First-principles data

Q: What does DFT-PBEsol give for the (010) Al<sub>2</sub>ZnNiIr<sub>2</sub>Zr<sub>3</sub> surface in Amm2 (18.3 Å slab)?
A: The work function is 4.10 eV.

Q: What does DFT-PBEsol give for the (001) Zr<sub>2</sub>Y<sub>2</sub>N<sub>3</sub> surface in C2/m (5.5 Å slab)?
A: The work function is 3.50 eV.